DFT results

[HSE06] C4N4Te (P212121, orthorhombic): calculated band gap Eg = 2.6 eV
[HSE06] Cs2GeTe3 (C2/m, monoclinic): calculated band gap Eg = 1.5 eV
[r²SCAN+rVV10] Na5AgI4 (I4/mmm, tetragonal): calculated band gap Eg = 1.4 eV
[HSE06] GaSn2Sb (I-42d, tetragonal): calculated band gap Eg = 0.0 eV